The reaction [C6H5N]H* + HfCp2Me2 → [C6H5N]Hf(C5H5)2Me* + CH4 (HfCp2Me2 = bis(cyclopentadienyl)dimethylhafnium) at a full inhibitor layer of aniline (bound by aniline + OH* → C6H6N* + H2O; 4.2 per nm²), less one molecule per cell, on amorphous HfO2 with 6.7 OH per nm² (1.19 nm² cell, gas at 10 Pa) was studied in transition-state theory on rev-vdW-DF2//r²SCAN+rVV10 (remark: not checked against measurements; one patch of a glass that a learned potential made; with estimated vibrations), where its base-10 logarithm of the per-site net rate in s⁻¹ at 150 °C, assuming no competing reactions equals -17.2, its base-10 logarithm of the per-site net rate in s⁻¹ at 250 °C, assuming no competing reactions equals -14.5 and its base-10 logarithm of the per-site net rate in s⁻¹ at 350 °C, assuming no competing reactions equals -12.6.
The Sn_Si–F_O center in α-quartz silicon dioxide (charge +1, atom: Sn with 4 O at 1.88 to 2.24 Å, part of the defect) was studied in r2SCAN meta-GGA, where its ground-state partial charge on tin from Bader analysis equals 2.49 e.